First-principles data

MoSTe (space group Cm), +4.5% uniaxial strain along [001] by GW (G0W0 from PBEsol) => calculated smallest direct gap 1.080 eV
BaCaZr<sub>2</sub>O<sub>6</sub> (space group Pmm2) by DFT-PBEsol (remark: doubtful) => hole mass (harmonic mean over directions) 1.661 m_e
Cs<sub>2</sub>HgTe<sub>2</sub> (space group Pbam), using the Cs<sub>2</sub>HgSe<sub>2</sub> cell parameters by DFT-r2SCAN (remark: doubtful) => mean electron effective mass 0.64 electron masses
CdHgCl2Br2 (space group P21/m), P21/m order with 67% unlike pairs by PBE+D3(BJ) => volume 27.7 Å³ per atom
ZrPbPBr, two-dimensional structure by DFT-PBE => density of states within about 0.2 eV of the Fermi level 0.389 states/eV per atom
LiIn (space group R-3m) by PBE+D3(BJ) => density of states within about 0.2 eV of the Fermi level 0.455 states/eV per atom, mean Fermi velocity 9.251 10⁵ m/s
Cu6AlGa (space group Pmm2), at 10 GPa by PET-OMAD-S (machine-learned potential) => volume 11.2 Å³ per atom
CoNiB<sub>2</sub> (space group Pmn2<sub>1</sub>), uniaxial [100] strain of -1.5% by DFT-PBE => volume 7.9 Å³ per atom
VNBr, two-dimensional structure by DFT-PBE => calculated band gap 0.00 eV
HfNiSi (space group F-43m) by PW91 => bulk modulus 159 GPa
B4 MgO, (11-20)-plane biaxial strain: -3% by DFT-PBEsol => lattice constant a 3.258 Å, lattice constant c 4.865 Å, density 2.901 g/cm³, mean distance to the nearest neighbour 1.960 Å, shortest distance from Mg to its first shell of neighbours 1.960 Å, longest distance from Mg to its first shell of neighbours 1.993 Å [expt.: unstrained MgO (periclase, Fm-3m): density = 3.58 g/cm³ (298 K)]
BiTaO<sub>4</sub> (space group Cmmm) by DFT-PBEsol => formation energy -2.12 eV per atom